Simulation summary

compound, space group, case, functional, remark, result, experimental value
Ga₂B₂N₃As, #25, pressurized to 4 GPa, GLLB-SC, doubtful, hole mass (harmonic mean over directions) 0.405 m_e, -
Lu₃AsSe₃, #160, -, r2SCAN meta-GGA, -, hole mass (harmonic mean over directions) 0.474 m_e, -
Mn₂SSe, #12, +1.6% axial strain in the [001] direction, mBJ, -, hole mass (harmonic mean over directions) 0.326 m_e; largest spin moment on one atom 4.243 μB, -
GeSiO₄, #113, (001) plane strained biaxially by -1%, DFT (PBEsol), -, "hole mass (harmonic mean over directions) 1.234 m_e; energy relative to the unstrained cell 2.712 meV/atom; mean in-plane stress, positive in tension -4.657 GPa", -
titanium dioxide(B), -, (010) plane strained biaxially by +1.2%, GFN1-xTB (tight binding), -, "hole mass (harmonic mean over directions) 2.833 m_e; energy relative to the unstrained cell 2.168 meV/atom; mean in-plane stress, positive in tension 2.631 GPa", "unstrained TiO2 (anatase, I41/amd): hole mass = 0.8 m_e"
Ge₈SSe₄Te₃, #6, +4.5% axial strain along [010] at fixed cross-section, r2SCAN meta-GGA, -, hole mass (harmonic mean over directions) 0.361 m_e, -
B₆P₅N, #8, "+4.5% shear, axes [100] and [010]", DFT-LDA, -, hole mass (harmonic mean over directions) 0.326 m_e, -
SnGeSi2O8, Cmmm, -, RPBE+D3, -, hole mass (harmonic mean over directions) 1.406 m_e, -
buetschliite (K₂CaC₂O₆), -, "(0001) plane strained biaxially by +3%, remaining dimensions unchanged", mBJ, doubtful, hole mass (harmonic mean over directions) 3.485 m_e, -
Mo₂SeTe₃, #156, "(0001) plane strained biaxially by +1.5%, remaining dimensions unchanged", DFT-LDA, -, hole mass (harmonic mean over directions) 1.436 m_e, -
scandium nitride, #194, -, DFT (PBE), -, hole mass (harmonic mean over directions) 0.342 m_e, -
HfZr₂SiO₈, #47, pressurized to 7.5 GPa, DFT (PBEsol), -, hole mass (harmonic mean over directions) 2.370 m_e, -
Pb4SSe2Te, Cm, "+1.5% biaxial strain in the (100) plane, other dimensions held", DFT (PBEsol), doubtful, hole mass (harmonic mean over directions) 0.122 m_e, -
GaAl₅P₃As₃, #156, (0001) plane strained biaxially by -1%, DFT-LDA, -, "hole mass (harmonic mean over directions) 0.294 m_e; energy relative to the unstrained cell 2.430 meV/atom; mean in-plane stress, positive in tension -1.871 GPa", -
high-temperature clinoenstatite (MgSiO3), C2/c, +1.5% biaxial strain in the (001) plane, LAK, -, hole mass (harmonic mean over directions) 3.572 m_e, -
Pb₃ZrTi₂O₉, #8, -, r2SCAN meta-GGA, -, hole mass (harmonic mean over directions) 0.567 m_e, -
TiSiC₂, #156, -, DFT-LDA, -, hole mass (harmonic mean over directions) 1.380 m_e, -
HfZrSe₄, -, "2D sheet, +3% uniaxial strain along the shortest lattice vector", DFT (PBEsol), -, hole mass (harmonic mean over directions) 0.151 m_e, -
KLaPdO₃, #12, (010) plane strained biaxially by -1.6%, DFT (PBE), doubtful: the gap is so narrow that the bands may be inverted, hole mass (harmonic mean over directions) 3.182 m_e, -
Rb₅PBr₂, #123, -, PBE+D3(BJ), -, hole mass (harmonic mean over directions) 1.984 m_e, -
Li2MnF6, P42/mnm, -, DFT (PBEsol), doubtful, hole mass (harmonic mean over directions) 6.723 m_e, -
NaMgLaMoO₆, #216, -, vdW-DF-cx, doubtful, hole mass (harmonic mean over directions) 1.516 m_e, -
antimony telluroiodide, #14, -, PBE+D3(BJ), doubtful, hole mass (harmonic mean over directions) 0.632 m_e, -
AgCu₅I₆, #6, -, PBE+D3+SOC, -, hole mass (harmonic mean over directions) 0.393 m_e, -